CH$_3$CH(CH$_3$)NCH* dissociation to CH$_3$CH(CH$_3$)NC* + H* at the (111) surface of nickel
functional: rev-vdW-DF2
remark: not checked against measurements
Δ$_r$E for separately adsorbed species: -0.18 eV